DFT results

- low-density a-InGaZnO4 (ρ = 5.53 g/cm³), O atom (bonded to 1 In and 2 Ga; 3.32 Å from the defect) at interstitial H (charge +1; as a hydroxyl; nearest metals Ga at 2.3 Å, In at 2.8 Å, In at 2.9 Å, In at 3.2 Å and In at 3.3 Å): LAK on r2SCAN geometries (remark: such values missed their lab check; a learned potential made the glass) quadrupole coupling C_Q of ¹⁷O 4.41 MHz